DFT results

trigonal NbWTiC3 (P3m1, no. 156) by HSE06 -> elastic stiffness c33 340.5 GPa, elastic stiffness c44 71.84 GPa, Voigt-Reuss-Hill Poisson ratio ν_VRH 0.356, longitudinal acoustic velocity (polycrystalline average) 6.496 km s⁻¹, vt (polycrystal) 3.073 km s⁻¹, Debye temperature ΘD from the average sound velocity 436.5 K
rhombohedral K2LiSb (R3m, no. 160) by PBEsol -> elastic stiffness c33 10.48 GPa, elastic stiffness c44 8.45 GPa, Voigt-Reuss-Hill Poisson ratio ν_VRH 0.212, longitudinal acoustic velocity (polycrystalline average) 2.976 km s⁻¹, vt (polycrystal) 1.800 km s⁻¹, Debye temperature ΘD from the average sound velocity 184.7 K
hexagonal TiCoSi (P63mc, no. 186) by HSE06 -> elastic stiffness c33 262.7 GPa, elastic stiffness c44 88.23 GPa, Voigt-Reuss-Hill Poisson ratio ν_VRH 0.289, longitudinal acoustic velocity (polycrystalline average) 7.423 km s⁻¹, vt (polycrystal) 4.043 km s⁻¹, Debye temperature ΘD from the average sound velocity 572.8 K
hexagonal KAlSi (P-6m2, no. 187) by PBEsol -> elastic stiffness c33 43.14 GPa, elastic stiffness c44 11.78 GPa, Voigt-Reuss-Hill Poisson ratio ν_VRH 0.223, longitudinal acoustic velocity (polycrystalline average) 5.919 km s⁻¹, vt (polycrystal) 3.535 km s⁻¹, Debye temperature ΘD from the average sound velocity 384.5 K
Lu2ZrN3 (P-3m1) by PBEsol -> elastic stiffness c33 416.5 GPa, elastic stiffness c44 174.6 GPa, direction-averaged ωp 4.872 eV, Drude ħω_p (ab-plane component) 5.373 eV, intraband plasma frequency ωp (E ∥ c) 3.671 eV, direction-averaged ρλ 17.24 10⁻¹⁶ Ω m²
hexagonal Lu2Mg (P63/mmc, no. 194) by PBEsol -> elastic stiffness c33 94.67 GPa, elastic stiffness c44 20.94 GPa, direction-averaged ωp 2.503 eV, Drude ħω_p (ab-plane component) 2.566 eV, intraband plasma frequency ωp (E ∥ c) 2.371 eV, direction-averaged ρλ 20.30 10⁻¹⁶ Ω m²
rhombohedral PdCo3Si4 (R3, no. 146) by PBEsol -> elastic stiffness c33 364.9 GPa, elastic stiffness c44 88.55 GPa, Voigt-Reuss-Hill Poisson ratio ν_VRH 0.316, longitudinal acoustic velocity (polycrystalline average) 6.945 km s⁻¹, vt (polycrystal) 3.600 km s⁻¹, Debye temperature ΘD from the average sound velocity 533.7 K
trigonal MgSnTeO6 (P312, no. 149) by PBEsol -> elastic stiffness c33 138.2 GPa, elastic stiffness c44 46.55 GPa, Voigt-Reuss-Hill Poisson ratio ν_VRH 0.284, longitudinal acoustic velocity (polycrystalline average) 5.853 km s⁻¹, vt (polycrystal) 3.217 km s⁻¹, Debye temperature ΘD from the average sound velocity 468.5 K
tetragonal SrZn2GaGe (I4mm, no. 107) by HSE06 -> elastic stiffness c33 117.2 GPa, elastic stiffness c44 54.23 GPa, Voigt-Reuss-Hill Poisson ratio ν_VRH 0.187, longitudinal acoustic velocity (polycrystalline average) 4.499 km s⁻¹, vt (polycrystal) 2.791 km s⁻¹, Debye temperature ΘD from the average sound velocity 334.8 K
Y3ZnCu2 (P4/mmm) by PBEsol -> elastic stiffness c33 114.8 GPa, elastic stiffness c44 42.26 GPa, direction-averaged ωp 4.053 eV, Drude ħω_p (ab-plane component) 4.194 eV, intraband plasma frequency ωp (E ∥ c) 3.756 eV, direction-averaged ρλ 13.98 10⁻¹⁶ Ω m²
trigonal TiPt2S2Se4 (P3m1, no. 156) by rVV10 -> elastic stiffness c33 39.13 GPa, elastic stiffness c44 17.57 GPa, Voigt-Reuss-Hill Poisson ratio ν_VRH 0.265
tetragonal HfZr3Mo4N4 (I4mm, no. 107) by PBEsol -> elastic stiffness c33 495.7 GPa, elastic stiffness c44 117.4 GPa, Voigt-Reuss-Hill Poisson ratio ν_VRH 0.264, longitudinal acoustic velocity (polycrystalline average) 7.024 km s⁻¹, vt (polycrystal) 3.978 km s⁻¹, Debye temperature ΘD from the average sound velocity 558.6 K
V8Au (I4/mmm) by PBEsol -> elastic stiffness c33 300.1 GPa, elastic stiffness c44 68.84 GPa, Voigt-Reuss-Hill Poisson ratio ν_VRH 0.345, longitudinal acoustic velocity (polycrystalline average) 5.952 km s⁻¹, vt (polycrystal) 2.897 km s⁻¹, Debye temperature ΘD from the average sound velocity 408.4 K
rhombohedral ordered W1.5Mo1.5Al (R32, no. 155) by PBEsol -> elastic stiffness c33 410.5 GPa, elastic stiffness c44 158.4 GPa, Voigt-Reuss-Hill Poisson ratio ν_VRH 0.268, longitudinal acoustic velocity (polycrystalline average) 5.971 km s⁻¹, vt (polycrystal) 3.363 km s⁻¹, Debye temperature ΘD from the average sound velocity 451.4 K
rhombohedral La2CaTiO6 (R-3, no. 148) by PBEsol -> elastic stiffness c33 204.4 GPa, elastic stiffness c44 36.15 GPa, Voigt-Reuss-Hill Poisson ratio ν_VRH 0.319, longitudinal acoustic velocity (polycrystalline average) 5.755 km s⁻¹, vt (polycrystal) 2.969 km s⁻¹, Debye temperature ΘD from the average sound velocity 416.7 K
hexagonal Ta3TiV2N6 (P-6, no. 174) by PBEsol -> elastic stiffness c33 662.6 GPa, elastic stiffness c44 173.4 GPa, Voigt-Reuss-Hill Poisson ratio ν_VRH 0.247, longitudinal acoustic velocity (polycrystalline average) 7.144 km s⁻¹, vt (polycrystal) 4.139 km s⁻¹, Debye temperature ΘD from the average sound velocity 629.4 K